Computed values

According to PBE, Mn2PdZn [#123] (+1.2% (001) biaxial strain) (remark: not the ground state) has a net spin moment of 1.94 μ_B/atom.

According to PBE, PbGeO2 [#99] has an electron band mass of 0.29 m_e.